{"formula": "amorphous Si₃N₄ with NH₂ and NH (rearranged, 2.6 NH₂/nm² replaced by Br)", "case": "surface area of 1.16 nm² per cell", "xc": "r2SCAN+rVV10", "remark": "from a provisional projection; one patch of a glass that a learned potential made", "mean ICOHP of the intact Si–N back bonds before modification, for surface Si bonded to 1 Br of the added atoms [eV]": -7.84, "avg. ICOHP (Si–N back bonds, intact), after modification, surface Si bound to 1 added Br [eV]": -7.86}
{"formula": "(0001) surface of AlN, three quarters of its topmost aluminum atoms capped by NH₂ and the remainder by NH₃, following adsorption of 8.0 HF per square nanometer", "case": "surface area of 1.00 nm² per cell", "xc": "r2SCAN+rVV10", "remark": "from a provisional projection; the polar slab has an unscreened field", "mean ICOHP of the intact Al–N back bonds before modification, for surface Al bonded to 1 F of the added atoms [eV]": -5.61, "avg. ICOHP (Al–N back bonds, intact), after modification, surface Al bound to 1 added F [eV]": -5.64}
{"formula": "initially bare TiN(100), after replacing 1.4 N per nm² by 3 F each", "case": "surface area of 0.71 nm² per cell", "xc": "r2SCAN+rVV10", "remark": "from a provisional projection", "mean ICOHP of the intact Ti–N back bonds before modification, for surface Ti bonded to 1 F of the added atoms [eV]": -3.38, "avg. ICOHP (Ti–N back bonds, intact), after modification, surface Ti bound to 1 added F [eV]": -3.77}